Q: What does r2SCAN+rVV10 give for MgSHCl (#186)?
A: The B0 is 25 GPa.

Task: estimate the r2SCAN meta-GGA result for Cu2Al3 (P-3m1).
Answer: ρ 4.75 g cm⁻³, formation energy ΔEcp relative to the most competing phases 29 meV per atom, E_coh 3.91 eV per atom and Fermi-level density of states 0.19 per eV per atom

Q: What does r2SCAN+rVV10 give for spinel Sc₂MgTe₄?
A: The rigidity modulus is 16 GPa and the E is 44 GPa.

Task: estimate the r2SCAN meta-GGA result for W-phase Zn₂MgY.
Answer: average volume per atom 20 Å3/atom

Task: estimate the PBEsol, harmonic result for ScAuS₂ (#166).
Answer: lowest zone-centre optic phonon wavenumber calculated with PBEsol (negative when imaginary) 73 cm^-1, PBEsol wavenumber of the highest mode at q = 0 with no LO-TO correction 418 cm^-1, lowest phonon frequency at cell-doubling q-points (PBEsol, negative if imaginary) -17 cm^-1, most negative imaginary-mode wavenumber calculated with the PBEsol functional (0 if none) -17 cm^-1 and upper edge of the PBEsol phonon spectrum 428 cm^-1

Task: estimate the r2SCAN meta-GGA result for NiWB₂ (#62).
Answer: rigidity modulus 169 GPa and E 432 GPa

Q: What does r2SCAN+U give for SnFeNaO₄ (#26) (remark: without scattering by spins)?
A: The r2SCAN+U phonon thermal conductivity in the a direction at 300 K from Boltzmann transport theory is 11.62 W/m·K, the b-axis κL at 300 K from the phonon BTE with r2SCAN+U is 4.47 W/m·K, the κL along c at 300 K (r2SCAN+U, phonon BTE) is 4.38 W/m·K, the largest principal value of the r2SCAN+U BTE lattice thermal conductivity tensor at 300 K is 11.62 W/m·K and the orientation-averaged κph at 300 K with all elements monoisotopic (Boltzmann transport, r2SCAN with a Hubbard U correction) is 6.88 W/m·K.

Task: estimate the r2SCAN meta-GGA result for the Ta₂YN₄(001) surface (#62).
Answer: work function Φ 3.0 eV

Task: estimate the Boltzmann equation in PET-OMat, on a structure that the potential relaxed and DFT didn't result for V₂SrO₅ (#59) (temperature: 300) (remark: without scattering by spins).
Answer: κL along b at 300 K (BTE, MLIP) 4.75 W/m·K and c-axis lattice thermal conductivity at 300 K from the Boltzmann transport equation with a machine-learned potential 3.48 W/m·K

Q: What does r2SCAN meta-GGA give for NiAs-type SnCu?
A: The unscreened plasma frequency ωp from the r²SCAN functional is 8.26 eV, the r2SCAN resistivity of a square wire of width 8 nm at 300 K is 17.1 uOhm cm, the phonon-limited resistivity at 77 K from the Ziman formula (r2SCAN) is 1.16 uOhm cm, the electron transport lifetime τtr at 300 K (Drude model, r2SCAN) is 12.1 fs, the temperature coefficient of the phonon-limited resistivity at 300 K in r2SCAN is 0.348 % per K and the ρ_max/ρ_min over crystal directions in r2SCAN is 1.33.

Q: What does r2SCAN meta-GGA give for the Al₅Co₆Fe(010) surface (#65)?
A: The surface energy per unit area is 2.1 J m-2.

Task: estimate the HSE06 hybrid DFT result for LaHBr2 (P63/mmc).
Answer: calculated bandgap energy 4.9 eV

Task: estimate the strained cells' stresses (r2SCAN+rVV10) result for ZnMg₄Se₅ (#36) (temperature: 900, bands: hse06, carriers: holes, doping: 19).
Answer: longitudinal modulus used as AMSET input 78 GPa

Task: estimate the r2SCAN meta-GGA result for Sr4Al6MoO16 (I-4m2).
Answer: rigidity modulus 44 GPa and E 113 GPa

Task: estimate the r2SCAN meta-GGA result for GdTiSbO6 (P312).
Answer: B0 158 GPa

Q: What does r2SCAN+rVV10 give for cotunnite-type BaBrCl?
A: The net magnetic moment μ is 0.0 μB per atom.